Simulation summary

compound; case; method; remark; cation–anion polar displacement along the film normal in cation plane 8 [Å]
a shorted capacitor of wurtzite AlN (0001) between Pt(111) electrodes; 8 cation planes thick, fcc Pt strained to fit the film, abrupt single-domain model, with 1/3 N removed for each outermost cation at its top interface, polarized away from the top interface, planes counted from the interface that the polarization points away from; r²SCAN+rVV10; "not checked against measurements; an electrode reconstructed"; 0.63